Calculated properties

At the rev-vdW-DF2 level, F6FrRh (R-3, #148) shows a net magnetic moment μ of 0.25 μB/atom.
At the HSE06 hybrid DFT level, ZnZr2 (I4/mmm, #139) shows a near-Fermi-level density of states (DOS, window half-width ≈ 0.2 eV) of 0.656 states/eV per atom and a Fermi-surface average of vF of 4.274 10⁵ m/s.
According to DFT (PBEsol), CuPt4 (I4/mmm, #139) has a volume per atom of 14.3 Å³ per atom.
At the r2SCAN meta-GGA level, Al2Cu2Ga (P-3m1, #164) shows a phonon-limited basal-plane resistivity at 300 K of 7.511 μΩ·cm, a ρc (phonon-limited, 300 K) of 12.27 μΩ·cm, a λep of 0.336 and an electronic mean free path at T = 300 K of 14.68 nm.
According to DFT (PBEsol), Mn4NiPd3 (P4/mmm, #123) has a net magnetic moment μ of 2.18 μB/atom.
At the TM level, MgZn2O3 (Immm) (remark: doubtful: it includes the strain energy of another functional's geometry) shows a formation energy from the elements of -1.89 eV per atom.
At the PET-MAD-S 1.6+D3(BJ) (machine-learned potential) level, dialuminum trisulfide (Al2S3) (C2/m, #12) shows a total-energy difference E − E_I41md of -32.61 meV atom⁻¹.
According to HSE06 hybrid DFT, CdHgSe4Zn2 (P-42m, #111) has a volume per atom of 26.0 Å³ per atom.
At the PET-OMat-S (machine-learned potential) level, AgGaGeSe4 (I-4, #82) (+2.4% axial strain in the [100] direction) shows a strain energy per atom of 1.392 meV atom⁻¹ and a uniaxial normal stress (compression negative) of 0.684 GPa.
According to PET-MAD-S 1.6 (machine-learned potential), AlMo6Ru (Pm-3, #200) has a bulk modulus K of 213 GPa.
According to SevenNet-0 (machine-learned potential), Sc5AlN6 (Pmmm) has a bulk modulus K of 202 GPa.
According to rVV10, TiSn3Te7S (Pm) has a bulk modulus K of 27 GPa.